Simulation summary

## SiH2I2 adsorbed on the Mo (111) facet
RPBE//rev-vdW-DF2 results
remark: the same calculation in rev-vdW-DF2 missed its lab check; some starts fell apart, so it may be short-lived
ΔE_ads (negative for stable adsorption): -0.21 eV
formation energy w.r.t. HI(g) + SiH4(g) + H2(g): -1.43 eV

## atomic O adsorbed on hydroxylated β-Ga2O3(010), with 5.8 terminal OH and 5.8 bridging OH per nm², coverage 0.73 per nm²
RPBE-D3//r2SCAN+rVV10 results
remark: not checked against measurements; at best metastable, as a reacted form is lower in r2SCAN+rVV10; a bond of the surface opens
binding energy to the surface (negative if bound): -1.69 eV
adsorption energy per half O2 molecule consumed, free O2 as reference: 1.21 eV

## AlCl3 adsorbed on β-Si3N4(0001) with 6.0 Cl and 6.0 NH per nm², coverage 0.67 per nm², intact
CCSD(T)-corrected RPA+rSE//r2SCAN+rVV10 results
remark: not checked against measurements; counts from the monomer, though the vapour can be largely dimers
binding energy to the surface (negative if bound): -0.47 eV

## pyridine adsorbed on Si(100)-(2×1), with one Cl on each dimer atom, coverage 0.85 per nm², intact
ωB97M-V//r2SCAN+rVV10 results
remark: not checked against measurements
binding energy to the surface (negative if bound): -0.33 eV

## Hf(NEtMe)4 adsorbed on Ge(100)-(2×1), with one H on each dimer atom, coverage 0.39 per nm², intact
rev-vdW-DF2//r2SCAN+rVV10 results
remark: not checked against measurements
binding energy to the surface (negative if bound): -0.67 eV

## NH3 on defective single-layer MoS2 (unsupported), with 1 in 16 S sites of the top S layer vacant, coverage 0.72 per nm², intact
RPA+rSE@PBEsol//r2SCAN+rVV10 results
remark: not checked against measurements
binding energy to the surface (negative if bound): -0.25 eV

## HBr adsorbed on amorphous SiO2 with 4.1 F per nm², coverage 0.69 per nm², intact
ωB97M-V//r2SCAN+rVV10 results
remark: not checked against measurements; one small patch, and a learned potential made the glass; the surface is metastable, as it has a lower form
binding energy to the surface (negative if bound): -0.30 eV

## Ru(Me-amd)2(CO)2 adsorbed on Ru(0001), Me-amd: N,N'-dimethylacetamidinate
optB88-vdW//rev-vdW-DF2 results
remark: the same calculation in rev-vdW-DF2 missed its lab check
ΔE_ads (negative for stable adsorption): -3.50 eV
ΔE_form, energy zero set by solid Ru and CH4, NH3, H2O and H2 gases: 9.18 eV

## SiH3OCH3(ads) on TaSi2(10-12) with Si termination
r2SCAN+rVV10//rev-vdW-DF2 results
remark: the same calculation in rev-vdW-DF2 missed its lab check
ΔE_ads (negative for stable adsorption): -1.28 eV
E_form using CH4, H2O, SiH4 and H2 gases as references: -0.72 eV

## CH2CCO adsorbed on the Rh (111) facet
r2SCAN+rVV10//rev-vdW-DF2 results
remark: the same calculation in rev-vdW-DF2 missed its lab check; the slab's lower magnetic state isn't used
ΔE_ads (negative for stable adsorption): -3.44 eV
formation energy w.r.t. CH4(g) + H2O(g) + H2(g): 3.86 eV

## NH2 on the bare (001) surface of TiSi2 in the C54 structure, coverage 0.64 per nm², intact
optB88-vdW results
remark: not checked against measurements; the thin slab distorts; the surface is metastable, as it has a lower form
binding energy to the surface (negative if bound): -3.70 eV

## ZnEt2 adsorbed on bare α-Al2O3(0001), coverage 0.73 per nm², intact
ωB97M-V//r2SCAN+rVV10 results
remark: not checked against measurements; at best metastable, as a reacted form is lower in r2SCAN+rVV10
binding energy to the surface (negative if bound): -2.17 eV

## N2 on Si-terminated HfSi(210) (b < c < a setting)
rev-vdW-DF2 results
remark: this method missed its lab check
ΔE_ads (negative for stable adsorption): -0.72 eV
energy of formation from NH3(g) and H2(g): 0.96 eV

## HF adsorbed on Si0.5Ge0.5(100) with OH on the Si and H on the Ge of each dimer, on alternate sides of the row, coverage 0.82 per nm², intact
ωB97M-V//r2SCAN+rVV10 results
remark: not checked against measurements; one random arrangement of the alloy
binding energy to the surface (negative if bound): -0.67 eV

## ScBr3 adsorbed on Al/Sc-terminated Al3Sc(111)
optB88-vdW//rev-vdW-DF2 results
remark: the same calculation in rev-vdW-DF2 missed its lab check
ΔE_ads (negative for stable adsorption): -3.29 eV
reaction energy of formation from solid scandium, gaseous HBr and gaseous H2: -7.87 eV

## SiMe3Cl adsorbed on aminated monoclinic HfO2(001), with 3.8 bridging NH2 and 3.8 bridging OH per nm², coverage 0.95 per nm², intact
HSE06-D3//r2SCAN+rVV10 results
remark: not checked against measurements; the surface is metastable, as it has a lower form; at best metastable, as a reacted form is lower in r2SCAN+rVV10
binding energy to the surface (negative if bound): -0.66 eV

## InMe2(OiPr) adsorbed on bare Cu(111), coverage 0.67 per nm², intact
r2SCAN+rVV10 results
remark: this method missed its lab check; counts from the monomer, though the vapour can be largely dimers; at best metastable, as a reacted form is lower in r2SCAN+rVV10
binding energy to the surface (negative if bound): -2.23 eV

## AlClI2(ads) on Al3Ta(110) with Al termination
r2SCAN+rVV10//rev-vdW-DF2 results
remark: the same calculation in rev-vdW-DF2 missed its lab check
ΔE_ads (negative for stable adsorption): -2.68 eV
formation energy referenced to solid Al and gas-phase HCl, HI and H2: -5.60 eV

## H2 on Ir(111) with 9.7 preadsorbed O atoms per nm², 1.03 nm² cell
optB88-vdW//rev-vdW-DF2 results
remark: the same calculation in rev-vdW-DF2 missed its lab check on clean surfaces; the search may have missed a lower arrangement of the layer
ΔE_ads (negative for stable adsorption): -0.10 eV
change in adsorption energy relative to the clean surface (positive = weaker binding): -0.04 eV

## AlH3(N(CH3)3) adsorbed on Al-terminated θ-CuAl2(001) precovered with 1.1 dmap per nm², 1.83 nm² cell, dmap: 1-dimethylamino-2-propoxide
RPBE//rev-vdW-DF2 results
remark: the same calculation in rev-vdW-DF2 missed its lab check on clean surfaces; the surface itself rearranges
ΔE_ads (negative for stable adsorption): -0.81 eV

## InEt3 adsorbed on hydroxylated wurtzite ZnO(10-10), with 3.0 terminal OH, 3.0 bridging OH and 3.0 H2O per nm², coverage 0.75 per nm², intact
r2SCAN+rVV10 results
remark: not checked against measurements
binding energy to the surface (negative if bound): -1.29 eV

## AlMe3 adsorbed on amorphous InGaZnO4 with 6.9 OH per nm², coverage 0.86 per nm², intact
RPA@PBEsol//r2SCAN+rVV10 results
remark: not checked against measurements; one small patch, and a learned potential made the glass; counts from the monomer, though the vapour can be largely dimers; the surface is metastable, as it has a lower form; at best metastable, as a reacted form is lower in r2SCAN+rVV10
binding energy to the surface (negative if bound): -1.59 eV

## Ta(NtBu)(NEt2)3 adsorbed on bare anatase TiO2(101), coverage 0.52 per nm², intact
HSE06-D3//r2SCAN+rVV10 results
remark: not checked against measurements
binding energy to the surface (negative if bound): -2.02 eV

## SiMe3(NMe2) adsorbed on bare rutile SnO2(110), coverage 0.78 per nm², intact
r2SCAN+rVV10 results
remark: not checked against measurements; depends on the slab's thickness; at best metastable, as a reacted form is lower in r2SCAN+rVV10
binding energy to the surface (negative if bound): -1.82 eV